HSE06 hybrid DFT gives an N vacancy in a sandwich of monoclinic HfO2(001) between TiN(111) electrodes (within the electrode, d = 1.1 Å from interface 1, site with 6 Ti bonds, 6.3×10¹³ cm^-2) (remark: one site in one model; only its sign was checked against measurements) an electron injection barrier shift (positive = EWF increase) of 0.02 eV.